First-principles data

Crystal	Symmetry	System	Functional	Remark	Result	measured
trigonal Ru2Ir	No. 164	(10-10) surface, film thickness 9.4 Å	r²SCAN	-	theoretical band gap 0.00 eV	-
monoclinic PdPtAg2O4	No. 10	-	r²SCAN	-	shear modulus (Hill average) 36.32 GPa; Young's modulus (Hill average) 100.2 GPa; energy of mixing from PdAgO2 and PtAgO2 in the P2/m structure 16.50 meV/atom; Poisson's ratio (Hill average) 0.380; longitudinal speed of sound in a polycrystal 4.562 km/s; transverse speed of sound in a polycrystal 2.009 km/s	-
TaCo2Ni	-	(0001) film, about 12 Å thick (on the ordered crystal's own axes), with Cu for the outermost Co	HSE06	-	density of states within about 0.2 eV of the Fermi level 0.459 states/eV per atom	-
tetragonal Rh2Pt	No. 139	neutral rhodium vacancy, in the platinum-rich limit, using a cell of 27 atoms	HSE06	doubtful: it includes the strain energy of another functional's geometry	formation energy 1.43 eV	-
tetragonal FrMnSb	No. 129	neutral antimony vacancy, cell size N_atoms = 24	HSE06	-	theoretical widest gap near the Fermi level 0.400 eV; theoretical gap between filled and empty levels 0.000 eV	-
orthorhombic SnPtO4	No. 65	-	r²SCAN	-	formation energy -1.22 eV per atom	-
orthorhombic Ti6Nb3FeCo2	No. 65	-	PBEsol	-	energy of mixing from Ti2NbCo and Ti2NbFe in the P4/mmm structure 3.887 meV/atom; Poisson's ratio (Hill average) 0.364; longitudinal speed of sound in a polycrystal 5.721 km/s; transverse speed of sound in a polycrystal 2.642 km/s; elastic Debye temperature 361.1 K	-
trigonal Hf3S4Te2	No. 164	neutral tellurium-on-hafnium antisite defect (3-fold site), cell size N_atoms = 36	r²SCAN	-	density of states within about 0.4 eV of the Fermi level 0.146 states/eV per atom	-
triclinic Ag8Cu	No. 2	(001) surface, film thickness 18.3 Å	HSE06	-	density of states within about 0.2 eV of the Fermi level 0.239 states/eV per atom	-
cubic SrIn5	No. 216	substitutional silver impurity at the indium site (6-fold site), on 1 of 20 sublattice sites	PBEsol	doubtful	density of states within about 0.4 eV of the Fermi level 0.498 states/eV per atom	-
orthorhombic TiMo3Te8	No. 25	substitutional bismuth impurity at the tellurium site (site 3 of 4), on 1 of 16 sublattice sites	rVV10	-	density of states within about 0.4 eV of the Fermi level 0.490 states/eV per atom	-
tetragonal Cu5SnAs	No. 123	neutral copper vacancy (11-fold site), 28-atom cell, chemical potentials of the pure elements	HSE06	doubtful: it includes the strain energy of another functional's geometry	formation energy 0.34 eV	-
rhombohedral ZrV3C4	No. 166	(11-20) surface, film thickness 7.5 Å	HSE12s	doubtful: it includes the strain energy of another functional's geometry	surface energy 2.92 J/m²	-
triclinic MoSCl3	No. 2	-	PBEsol+DMFT	-	largest lasting moment of a d shell in the paramagnet 1.004 μB; largest instantaneous moment of a d shell 1.815 μB	-
orthorhombic Ba5InSi2	No. 69	substitutional cadmium impurity at the indium site, on 1 of 4 sublattice sites	PBEsol	-	density of states within about 0.4 eV of the Fermi level 0.892 states/eV per atom	-
L12 ZrAl3	-	neutral zirconium vacancy, in the aluminum-rich limit, using a cell of 32 atoms	LDA	-	formation energy -0.19 eV	-
Hf4TiN4	I4/m	(001) surface, 4.5 Å film	PET-MAD-S 1.6 (machine-learned potential)	-	surface energy 1.75 J/m²	-
rhombohedral In2S3	No. 167	(10-10) surface, film thickness 7.6 Å	sX-LDA	-	theoretical smallest direct gap 2.093 eV	bulk In2S3 (β, I41/amd): smallest direct gap 2.0 eV (300 K, optical)
La6CO5	C2/m	(010) surface, 5.5 Å film	HISS	-	theoretical band gap 0.00 eV	-
monoclinic K2HgCl4	No. 12	-	HSE06	-	lattice constant a 14.49 Å; lattice constant b 4.258 Å; lattice constant c 7.975 Å; density 3.301 g/cm³; mean distance to the nearest neighbour 2.768 Å; β of the conventional cell 120.7 °	-
cubic Rh3Ni	No. 221	-	PBEsol	-	net magnetic moment 0.47 μB per atom	-
hexagonal IrCo6Pt	No. 187	-	BEEF-vdW	-	density of states within about 0.4 eV of the Fermi level 1.038 states/eV per atom; spin polarisation near the Fermi level -34.39 %; largest spin moment on one atom 1.736 μB	-
tetragonal AuGaSe2	No. 84	(101) surface, film thickness 4.4 Å	HSEsol	-	ionization potential 6.16 eV	-
ZrTaNbN	P4mm	-	PBEsol	-	theoretical band gap 0.00 eV	-